Mg4 Ni1 Rh1 (I422, No. 97), neutral O_i, relative to the pure elements, supercell of 24 atoms | LAK (remark: doubtful: it includes the strain energy of another functional's geometry) | E_form: -3.96 eV
Fe4 Ni1 Pt3(110) slab (P4/mmm, No. 123), 3.8 Å slab | HSEsol | computed band gap: 0.00 eV
As1 Cs1 K2 O4(100) slab (I-42m, No. 121), 9.6 Å slab | SevenNet-l3i5 (machine-learned potential) | E_surf: 0.33 J/m2
Al1 Ba1 Sn1 Zn2(100) slab (I4mm, No. 107), 6.9 Å slab | HSE12+SOC | workfunction: 3.55 eV
SrCa4O5 (C2/m) | HSE06 | computed band gap: 5.17 eV
Co1 Ni3 Sc4 (P4/mmm, No. 123) | PBEsol | ΔHf: -0.46 eV per atom
Nb1 Pd1 Si1 (Pnma, No. 62), Pb_Nb, doped with 12.5% lead | r²SCAN | electronic density of states near the Fermi level (within about 0.4 eV): 0.563 states/eV per atom
Ga3AlSe4 (P63mc) | HSE06+D3(BJ) | computed largest eigenvalue gap in the neighborhood of the Fermi level: 1.858 eV | computed highest occupied to lowest unoccupied eigenvalue gap: 1.858 eV
Nb3 Se1 Te7 W1 (Cm, No. 8), Sb_Nb (site 2 of 3), 1 out of 9 | rVV10 | substitutional energy: 2.70 eV
TiTaAl (P63/mmc) | PET-OMat-S (machine-learned potential) (remark: without LO-TO splitting) | maximum zone-center phonon frequency (no LO-TO splitting): 340 cm⁻¹
Cl2 Fr3 H1 (P-3m1, No. 164), Cs_Fr (next to 3 Cl and 3 H), 1 out of 12 | r2SCAN+D3(BJ) | substitutional energy: -0.14 eV
Ga2 Mn1 S2 Se2 (C2, No. 5) | PBEsol | highest spin magnetic moment among all atomic sites: 4.106 μB
Mo3B2 (P4/mbm), Zn substituting for Mo (6-fold site), 1 in 18 | r²SCAN | lattice parameter a: 5.998 angstrom | cell parameter along the c axis: 3.154 angstrom | average distance from the impurity site to the 6 nearest atoms: 2.394 angstrom | change in cell volume per atom: -0.157 %
RbCuCl3 (I4/mmm), neutral O interstitial, 30-atom cell | r²SCAN | total spin magnetic moment of the cell: 0.057 μB | highest spin magnetic moment among all atomic sites: 0.454 μB
Fe1 Pt2 W1 (P4/mmm, No. 123) | EAM (force field) | second-order elastic constant C44: 69.51 GPa | Poisson's ratio (Hill): 0.383 | polycrystalline longitudinal sound velocity: 3.846 km/s | polycrystalline transverse sound velocity: 1.675 km/s | elastic-constant Debye temperature TD: 230.1 K
Mg3BN3 (P4/mmm), Pt substituting for B, 1 in 8 | r²SCAN | lattice parameter a: 3.088 angstrom | cell parameter along the c axis: 7.929 angstrom | average distance from the impurity site to the 2 nearest atoms: 1.891 angstrom | change in cell volume per atom: 1.332 %